Computed values

When a neutral vacant Se site (Va_Se) (site 1 of 5) in TaW3S3Se5 (space group Cm) (24 atoms per supercell) is calculated with rVV10, the D(E) averaged from about 0.4 eV below to about 0.4 eV above EF is 0.384 states/eV per atom.

We ran r2SCAN on a neutral vacant Zn site (Va_Zn) (site 2 of 2) in HfRh4NiZn2 (space group P4/mmm) (32 atoms per supercell) and found that its D(E) averaged from about 0.4 eV below to about 0.4 eV above EF is 0.539 states/eV per atom, its spin polarization P close to the Fermi level is -15.71 %, its total spin magnetic moment of the cell is 8.425 Bohr magnetons and its maximum local spin moment is 1.143 Bohr magnetons.

When vanadium replacing Ti (site 2 of 2) in Ti3In2Se6 (space group C2/m) (1/9 substitution) is calculated with v2-sregTM, the D(E) averaged from about 0.4 eV below to about 0.4 eV above EF is 0.519 states/eV per atom, the spin polarization P close to the Fermi level is -0.35 %, the total spin magnetic moment of the cell is 2.124 Bohr magnetons and the maximum local spin moment is 1.897 Bohr magnetons.

When a neutral vacant Ge site (Va_Ge) in La2Rh3Ge (space group P63/mmc) (36 atoms per supercell) is calculated with PBEsol, the D(E) averaged from about 0.4 eV below to about 0.4 eV above EF is 0.631 states/eV per atom.

When Nb replacing Pt (Nb_Pt) in L1₂-ordered Pt3Ag (1/24 substitution) is calculated with r2SCAN, the D(E) averaged from about 0.4 eV below to about 0.4 eV above EF is 0.701 states/eV per atom.

When a neutral Te-on-S antisite defect (Te_S) in La8AsTe4S3 (space group R-3m) (32 atoms per supercell) is calculated with r2SCAN, the D(E) averaged from about 0.4 eV below to about 0.4 eV above EF is 0.472 states/eV per atom.

We ran HSE06 on a neutral As vacancy (site 2 of 2) in La8As4PSe3 (space group R-3m) (32-atom cell) and found that its D(E) averaged from about 0.4 eV below to about 0.4 eV above EF is 0.336 states/eV per atom.

We ran LDA on a neutral vacant Zn site (Va_Zn) in TiNbZn4 (space group F-43m) (24 atoms per supercell) and found that its D(E) averaged from about 0.4 eV below to about 0.4 eV above EF is 1.033 states/eV per atom.

We ran HSE06 on Sc2InSe (space group R-3m) and found that its D(E) averaged from about 0.4 eV below to about 0.4 eV above EF is 0.403 states/eV per atom.

We ran LDA on Sc3Pt2Au (space group P4/mmm) and found that its D(E) averaged from about 0.4 eV below to about 0.4 eV above EF is 0.695 states/eV per atom.

When NbPd8 (space group I4/mmm) is calculated with PBEsol, the D(E) averaged from about 0.4 eV below to about 0.4 eV above EF is 0.818 states/eV per atom.

When HfAl2Ga (space group F222) is calculated with BEEF-vdW, the D(E) averaged from about 0.4 eV below to about 0.4 eV above EF is 0.337 states/eV per atom and the mixing energy relative to HfGa3 and HfAl3 in the I4/mmm structure is 15.66 meV/atom.